rVV10 gives ZnNi2Br6 (space group P-31m) a bulk modulus of 28 GPa.
vdW-DF gives Al3 Ni1 (space group Pmmm, orthorhombic) (+1.6% biaxial strain in (001), no Poisson relaxation) (remark: without LO-TO splitting) a highest zone-center phonon frequency of 352 cm-1.
rev-vdW-DF2 gives Hf2 S4 Te2 V1 (space group Cm, monoclinic) a density of states within about 0.2 eV of the Fermi level of 0.456 states/eV per atom, a spin polarisation near the Fermi level of 75.25 % and a largest spin moment on one atom of 1.205 μB.
r²SCAN gives Al1 As2 B7 Sb6 (space group Pm, monoclinic) a mean distance from the B site to its 4 nearest neighbours of 2.261 Å.
EAM (force field) predicts that Fe4 Ni3 Pt2 (space group Imm2, orthorhombic) has a volume of 11.6 Å³/atom.
LDA predicts that Cr1 Na2 O4 (space group R3̄, rhombohedral) (ε_biax = +1% in the (0001) plane) has an energy relative to the unstrained cell of 0.693 meV/atom and a mean in-plane stress, positive in tension of 0.806 GPa.
HSE06 predicts that Mg2 N4 Si1 Ti1 (space group Pmn2₁, orthorhombic) has a longest distance from Mg to its first shell of neighbours of 2.122 Å.
r2SCAN+rVV10 predicts that H1 Rh1 S2 (space group Pmn2₁, orthorhombic) (ε_biax = +1.6% in the (010) plane) has a volume of 15.9 Å³/atom.
HSE06 gives Ca2 In1 Pt2 (space group C2/c, monoclinic) a volume of 22.9 Å³/atom.
r2SCAN+rVV10 predicts that Ir1 Ta1 (space group Pmma, orthorhombic) has a density of states within about 0.4 eV of the Fermi level of 0.725 states/eV per atom.
optPBE-vdW gives AlNbO4 (space group P21212) a calculated smallest direct gap of 2.551 eV.
PBEsol gives Ag1 Nb3 Ta2 (space group Cmmm, orthorhombic) a volume of 17.4 Å³/atom.
PBEsol predicts that MgSO (space group Imm2) has a calculated smallest direct gap of 1.656 eV.
MACE-MPA-0 (machine-learned potential) gives Al3 Hf2 Os1 (space group P6₃/mmc, hexagonal) a lowest optical phonon at the zone centre (negative if imaginary) of 57.65 cm⁻¹.
PBEsol gives Au2 Ti3 V1 (space group Cm, monoclinic) a density of states within about 0.2 eV of the Fermi level of 0.928 states/eV per atom.
r²SCAN predicts that N3 Pb3 V1 (space group Cmcm, orthorhombic) has a calculated band gap of 0.00 eV.
PET-OMat-S (machine-learned potential) gives Ga2 La1 Pd2 Pt1 (space group Cmmm, orthorhombic) (ε_biax = -2.4% in the (010) plane) an energy relative to the unstrained cell of 14.46 meV/atom and a mean in-plane stress, positive in tension of -5.293 GPa.
PBEsol gives Al1 In2 Pd1 Rh2 Zr3 (space group Amm2, orthorhombic) (ε_biax = +2% in the (001) plane) a calculated band gap of 0.00 eV.
r²SCAN gives Ga5 Hg2 In1 Sr2 (space group C2, monoclinic) a volume of 23.2 Å³/atom.
revM06 predicts that KNaBeGeF6 (space group R3) has a calculated band gap of 7.66 eV.
PBEsol predicts that LiNbO3-type LiTaO₃ (uniaxially strained by +2% along [11̄00]) has an energy relative to the unstrained cell of 2.353 meV/atom and a uniaxial stress, positive in tension of 3.929 GPa.
r²SCAN gives Mg5 Zn1 (space group Amm2, orthorhombic) (ε_biax = +3% in the (100) plane) a volume of 21.7 Å³/atom.
r²SCAN predicts that Ag1 In4 (space group R3̄m, rhombohedral) has a density of 7.829 g/cm³, a mean distance to the nearest neighbour of 3.094 Å, a lattice constant a of 3.286 Å, a lattice constant c of 38.59 Å and a mean distance from the In site to its 12 nearest neighbours of 3.272 Å.
HSE06 gives Nb2 Re1 S8 W1 (space group Pmm2, orthorhombic) (Pmm2 chemical order, 57% hetero-pairs) (remark: doubtful: it includes the strain energy of another functional's geometry) an energy relative to the Pmm2 order with 0% unlike pairs of -120.2 meV/atom.